First-principles data

r²SCAN run on Mg substituting for Al at the Σ3 (112)[1-10] symmetric tilt grain boundary in CsCl-type IrAl, most stable site, one solute atom per 0.88 nm² finished: shortest Mg-Ir distance from the solute = 2.65 Å, shortest Mg-Al distance from the solute = 3.01 Å, Bader charge of the Mg solute = 1.64 e, Voronoi volume of the Mg solute = 14.8 Å³